Calculated properties

With r²SCAN+rVV10 on rescaled r²SCAN geometries, we obtain for the bound C–vacancy pair, with the vacancy on the Mo site, in molybdenum mononitride (MoN) in Pnma (remark: not checked against measurements) a log10 of the vacancy concentration per host atom required to trap 50% of the C at 100 °C of -11.2, a log10 of the vacancy concentration per host atom required to trap 50% of the C at 400 °C of -6.1 and a log10 of the vacancy concentration per host atom required to trap 50% of the C at 800 °C of -3.7. With r2SCAN, we obtain for an H atom (neighbours Ga at 1.64 Å (which has 3 O), In at 2.06 Å (5 O); nearest O at 2.52 and 2.70 Å) at an O vacancy with one H 2.8 Å away (charge 0; as H on metal; the missing O was bonded to 2 In, 1 Ga and 1 Zn; the metals nearest to the vacant site are In at 1.2 Å, Zn at 1.9 Å, Ga at 2.5 Å, In at 3.2 Å and Zn at 3.4 Å) in amorphous In-Ga-Zn-O (In:Ga:Zn = 1:3:6) (remark: a learned potential made the glass; it may ionize in a larger cell; this form is never the stable one in HSE06) a s-projected atomic spin population (PAW sphere) of 0.006 electrons.